Calculated properties

revPBE gives a sheet of Ga3TeSeS a valence band maximum below the vacuum level of 5.54 eV.
DFT (PBEsol) predicts that ordered W0.5Mo0.5O3 (space group #25) (uniaxial ε_[001] = +1.5%, ε⊥ = 0) has a theoretical minimum direct energy gap of 0.663 eV.